First-principles data

formula & symmetry & case & method & near-Fermi-level density of states (DOS, window half-width ≈ 0.2 eV) [states/eV per atom] & largest atomic spin magnetic moment [Bohr magnetons] \\
\hline
TiFe$_{4}$Ir & F-43m, no. 216 & noncollinear tetrahedral spin configuration & r²SCAN & 1.135 & 2.381 \\